DFT-HSE06 gives a MgZrRh(0 0 1) slab (Pnma) (slab thickness = 4.1 Å) a calculated electronic band gap of 0.00 eV.
PBEsol+DMFT gives the (010) surface of TiRh6Al5 (Cmmm) (6.3 Å film) a calculated electronic band gap of 0.00 eV.
DFT-PBEsol predicts that ZnCd5Be2S4Te4 (Cm) has a calculated electronic band gap of 0.60 eV.
DFT-HSE06 predicts that a Ti6Sn2O(1 1 1) slab (Fm-3m) (slab thickness = 4.8 Å) has a calculated electronic band gap of 0.00 eV.
GW (G0W0@r²SCAN) gives Ca2RuH6 (Fm-3m) a calculated electronic band gap of 4.06 eV.
HSE12 gives YHfNi (P4/nmm) a calculated electronic band gap of 0.00 eV.
DFT-r2SCAN predicts that a Zr2TaGe2(1 0 0) slab (P4/mbm) (slab thickness = 6.9 Å) has a calculated electronic band gap of 0.00 eV.
optB88-vdW gives the (100) surface of Ca2Pt2Pd2P3 (I-4m2) (6.1 Å film) a calculated electronic band gap of 0.00 eV.
HSEsol predicts that a MgPdGa(1 0 0) slab (Pnma) (slab thickness = 5.8 Å) has a calculated electronic band gap of 0.00 eV.
DFT-PBEsol gives an In2Ga2AlAs5(1 0 0) slab (I-4m2) (slab thickness = 6.2 Å) (remark: doubtful: the gap is so narrow that the bands may be crossed or inverted) a calculated electronic band gap of 0.07 eV.
evGW0@r²SCAN predicts that Rb2GeClBr3 (Immm) has a calculated electronic band gap of 2.36 eV.
DFT-HSE06 gives Fe4Pt2Pd3 (C2/m) a calculated electronic band gap of 0.00 eV.
DFT-r2SCAN predicts that Y2Au2Sn (P42/mnm) has a calculated electronic band gap of 0.00 eV.
DFT-HSE06 predicts that Ba2OsH6 (Fm-3m) has a calculated electronic band gap of 3.14 eV.
optB88-vdW predicts that an ordered Ta0.8Nb0.2Mo(1 0 1) slab (P4/mmm) (slab thickness = 9.4 Å) has a calculated electronic band gap of 0.00 eV.
DFT-HSE06 predicts that a Mg4Sc5Rh(1 0 1) slab (P4/mmm) (slab thickness = 9.6 Å) has a calculated electronic band gap of 0.00 eV.